Calculated properties

At the optB88-vdW on rev-vdW-DF2 geometries level, an ordered monolayer of the phosphonic acid C18H39O3P (R-PO(OH)2 → RPO3* + H2, R = octadecyl) on bare Ru(0001) surface (Γ = 4.54 molecules nm⁻², 2/cell) (remark: not checked against measurements; noisy by about 0.05 eV) shows a substrate workfunction (WF) before SAM deposition of 5.31 eV.

At the HSE06 level, Ti on Zr's site next to interstitial O in monoclinic ZrO2 (P21/c) (charge -1, spin 1/2, about C1 symmetry, nucleus: O with 3 Zr at 2.06 to 2.12 Å, 4.46 Å from the atom with the most spin) (remark: this charge is never the stable one) shows a Fermi contact hyperfine coupling a_iso of ¹⁷O of -5.27 MHz, an electron–nuclear dipolar coupling constant T for ¹⁷O (A∥ = A_iso + 2T) of -3.14 MHz, a ¹⁷O quadrupole coupling constant of -0.81 MHz, a η_EFG of 0.67, an atomic spin population (Voronoi partitioning) of 0.017 electrons and a N_s↑ − N_s↓ in the atom's PAW sphere of 0.001 electrons.

At the HSE06 on r²SCAN geometries level, an O atom (of a hydroxyl; neighbours Ga at 1.94 Å (which has 5 O), Ga at 1.95 Å (5 O); H at 0.969 Å; 0.97 Å from the defect) at interstitial H (charge +1; as a hydroxyl; nearest metals Ga at 2.5 Å, Ga at 2.6 Å, Ga at 2.6 Å, Ga at 3.1 Å and Ga at 3.2 Å) in amorphous oxide with a metal composition of In:Ga:Zn = 1:4:1 (remark: such values missed their lab check; a learned potential made the glass) shows a ¹⁷O C_Q of -6.32 MHz and a quadrupolar asymmetry of 0.69.

According to r2SCAN, Ca on Y's site next to N on O's site in cubic Y2O3 (Ia-3) (charge +1, C1 symmetry, local vibrational mode: the only one, mainly a stretch of O-N) (remark: its lab check passed, but had no case like this) has a harmonic wavenumber of 978 cm-1, a harmonic wavenumber after ¹⁴N → ¹⁵N isotopic substitution at the defect N atom of 960 cm-1 and an ω_harm (¹⁶O→¹⁸O, one O at 1.40 Å from defect N) of 954 cm-1.

At the HSE06 level, a nearest-neighbor Sn_Ga–V_As pair in AsGa (charge +1, spin 1/2, about Cs symmetry, nucleus: Ga with 4 As at 2.45 to 2.46 Å, 4.13 Å from the atom with the most spin, mean of 2 alike) (remark: this charge is never the stable one; the isotropic part lacks core polarization) shows a principal value of A(⁶⁹Ga) closest to zero of 109 MHz, an intermediate-magnitude principal value of the ⁶⁹Ga hyperfine tensor of 111 MHz and a gallium-69 hyperfine parameter along the principal axis of strongest coupling of 128 MHz.

According to PBEsol on HSE06 geometries, a nearest-neighbor In_Hf–Cu_i pair in monoclinic HfO2 (charge +1, spin 1/2, about C1 symmetry, nucleus: Hf with 7 O at 2.05 to 2.22 Å and 1 Cu at 2.58 Å, 2.58 Å from the atom with the most spin) has an atomic spin population (Voronoi partitioning) of -0.005 electrons.

At the HISS level, a single arsenic vacancy near the interface of fully strained In0.5Al0.5As on (001)-oriented In0.5Ga0.5As (8.1 Å into the In0.5Al0.5As from interface 2, at a site bonded to 2 Al + 2 In, Fermi level at the VBM of In0.5Ga0.5As, against grey As) (remark: one site in one model; not checked against measurements) shows a defect formation energy in charge state +1 of 2.83 eV, a defect formation energy in charge state 0 of 3.91 eV and a defect formation energy in charge state -1 of 4.90 eV.

According to HISS, N_O near the interface of the SiO2-capped polar faces of GaN (a-SiO2/GaN(000-1) N-face, interface 2, 1.2 Å into the a-SiO2, site bonded to 2 Si) (remark: one site in one model; one charge is only metastable; includes a wider rearrangement of the stack; not converged with the cell's size; the same calculation in HSE06 missed its lab check) has a defect transition level (+3/+2) above E_V of GaN of -0.55 eV.

At the HSE06-D3(BJ)//r²SCAN+rVV10 level, the etch step (*N)2(*NH)SiF + COF2(g) → (*N)2SiF2 + *NH(COF) (COF2 breaking the Si-N back bond (to *NH)) on amorphous Si3N4 with 4.3 F and 4.3 NH per nm² (at the Si that starts bonded to F at 1.59, N at 1.69, N at 1.80 and N at 1.84 Å, whose 1.69 Å bond breaks, 1.16 nm² cell) (remark: one patch of a glass that a learned potential made; one site of one small amorphous model; the surface is metastable, as it has a lower form) shows a calculated energy gap E_g of the thin slab with its surface states prior to the reaction of 4.97 eV, an E_HOMO (slab, before reaction, vs. vacuum) of -6.93 eV and a pre-reaction lowest unoccupied energy level of the slab with respect to vacuum of -1.96 eV.

According to r²SCAN ΔSCF on r²SCAN+rVV10 geometries, a Ti atom (in Cl2Ti; bonded to 2 Cl, and to 3 N of the surface) of the adsorbed product of the step N-TiCl3* + H → N-TiCl2* + HCl (earlier: TiCl4 binds at N-H and loses Cl as HCl) on TiN(111), with a full layer of NH in the places of the next N (coverage 1.08 per nm²) (remark: not checked against measurements; an idealized termination; the product may have lower forms; less sure for a transition metal in a compound) has an E_B(Ti 2p3/2) + Φ(adsorbate-free surface) − E_B(Ti 2p3/2 of Ti bonded to 4 Cl in gas-phase TiCl4) of -7.11 eV, an initial-state Ti 2p3/2 binding energy shift (vs. Ti bound to 4 Cl in gaseous TiCl4, work function of the adsorbate-free surface added) of -3.69 eV and a final-state (FS) term of the Ti 2p3/2 CLS (ref. Ti bound to 4 Cl in TiCl4 gas, adsorbate-free surface WF added) of -3.42 eV.

According to ωB97M-V/SMD//B3LYP-D4, cleavage of Si-O in Si(CH2NH2)(OH)2-OSiH3 by F⁻ in water, Si(CH2NH2)(OH)2-OSiH3 being a cluster model of either a low-k film or a silane monolayer (associative pathway, 3 additional explicit waters, etchant concentration 1 mol/L) (remark: this method missed its lab check) has an effective activation Gibbs energy at 25 °C (maximum rise above the lowest preceding minimum, reactants included) of 57.9 kJ/mol, a log10 of the per-bond transition state theory rate in s⁻¹ at 25 °C in 1 M etchant of 2.6 and a base-10 logarithm of the second-order rate constant per bond in L/(mol·s) from the Eyring equation at 25 °C and infinite dilution of 2.6.

According to r²SCAN on HSE06 geometries, Hf on Ga's site next to Zn on Ga's site in beta-Ga2O3 (C2/m) (charge +1, spin 1/2, on the Ga site with 4 O at a mean 1.84 Å and the Ga site with 6 O at a mean 2.00 Å, about C1 symmetry, nucleus: Hf with 6 O at 1.97 to 2.18 Å, part of the defect, 4.7 Å from the atom with the most spin) has an atomic spin population (Voronoi partitioning) of 0.000 electrons.

At the rev-vdW-DF2 level, the H-transfer step from adsorbed CCHCHCHCC to the Ir(100) surface, CCHCHCHCC* → CCCHCHCC* + H* (remark: this method missed its lab check) shows an activation energy from the adsorbed reactant of 0.49 eV.

At the RPBE on rescaled r²SCAN geometries level, a free-standing 0.79 nm diameter [010] nanowire of Ru2Si (Pnma) (15 atoms per repeat, as Ru10Si5) (remark: not checked against measurements) shows an excess energy with respect to bulk at 0 K of 1.009 eV atom⁻¹ and an excess energy per unit nominal surface area at 0 K of 2.39 J/m^2.

At the r²SCAN+rVV10 level, the reaction HBr(g) → Br(surface) + 1/2 H2(g) on Br adsorbed on clean Rh(111), coverage 16.1 nm⁻² (cell area 0.75 nm²) (remark: this method missed its lab check; a rebuilt layer, which a real surface needn't reach; r2SCAN+rVV10's magnetism here may be an artefact) shows a mean reaction energy between zero coverage and this coverage of -0.73 eV.

According to r2SCAN, an O atom (bonded to 3 In and 1 Zn at 2.06 to 2.20 Å) in amorphous In-Zn oxide (In:Zn = 1:2) (defect-free, quenched sample 7) (remark: such values missed their lab check; a learned potential made the glass) has a ¹⁷O C_Q of -0.89 MHz and a quadrupolar asymmetry of 0.34.

According to HSE06 on r²SCAN geometries, a Zn atom (bonded to 4 O; 3.46 Å from the defect) at interstitial H (charge -1; as a hydroxyl; nearest metals Ga at 2.3 Å, Zn at 2.5 Å, In at 2.6 Å, In at 2.8 Å and Zn at 2.8 Å) in amorphous oxide with a metal composition of In:Ga:Zn = 3:1:2 (remark: such values missed their lab check; a learned potential made the glass; it may ionize in a larger cell; metals trap two of the electrons, and in HSE06 such forms are almost never as stable as charge +1) has a C_Q(⁶⁷Zn) of 12.7 MHz.

At the HISS level, an H interstitial near the interface of fully strained Al0.5Ga0.5N on GaN(0001) (2.4 Å into the Al0.5Ga0.5N from interface 1, the Ga face, (0001), of GaN against Al0.5Ga0.5N, bonded to 1 N at charge +1, bonded to 1 Al + 2 Ga at charge -1) (remark: one site in one model; the same calculation in HSE06 missed its lab check) shows a U_eff = E(q+1) + E(q−1) − 2E(q) at q = 0 of -1.90 eV.

According to HSE06, the Li_Al defect in α-Al2O3 (R-3c) (charge -1, spin 1/2, about C1 symmetry, nucleus: O with 3 Al at 1.87 to 2.01 Å, with the most spin) has a p contribution to the site's PAW-sphere spin magnetisation of 0.635 electrons.

According to DD-RSH-CAM + a hydrogenic model with r²SCAN's band mass, the Ag_i defect in MgSe8Zn7 (F-43m) (alloy with ordered site occupancies) (remark: a lower state may be missing; less sure for a partly filled d or f shell; this method missed its lab check) has a trap level E_t − E_v (1+/0) of 3.18 eV and a trap depth E_c − E_t (1+/0) of 0.02 eV.

At the ωB97X-D3(BJ) level, gaseous Ge(hmds)(OH)⁻ (doublet, anion of: (bis(trimethylsilyl)amido)(hydroxo)germanium) shows a d(Ge–N) of 2.031 Å, a d(Ge–O) of 1.880 Å and a N–Ge–O angle of 93 deg.

At the RPBE on r²SCAN geometries level, the Cd_Al defect in AlRu (Pm-3m) (element-rich limits at μ_i = μ_i(pure element) or where a vacancy formation energy reaches zero, other compounds neglected) (remark: not checked against measurements) shows a Cd impurity formation energy in the Ru-rich limit, referenced to bulk Cd of 1.75 eV and a Cd impurity formation energy in the Al-rich limit, referenced to bulk Cd of 3.02 eV.

At the r²SCAN+rVV10 + harmonic transition-state theory on rescaled rev-vdW-DF2 geometries and vibrations level, C migration at W(100) (toward the bulk) (1.2 C atoms per nm², from the lowest-energy adsorption site to the lowest-energy subsurface site at depth ≤ 2.15 Å) (remark: the same calculation in rev-vdW-DF2 missed its lab check) shows a log₁₀ rate constant (s⁻¹) at 200 °C of -16.2, a log₁₀ rate constant (s⁻¹) at 300 °C of -11.1 and a log₁₀ rate constant (s⁻¹) at 400 °C of -7.4.

According to r2SCAN, an O-vacancy center plus extra F in the near-interface region of the HfO2/Si(001) structure (a-HfO2, 1.1 Å from interface 1 = upper Si(001) surface in contact with HfO2) (remark: one site in one model; includes a wider rearrangement of the stack; not checked against measurements) has an E_bind(F) referenced to F interstitial 6.0 Å deep in a-HfO2, E_F = E_C of Si, positive for binding of 0.47 eV.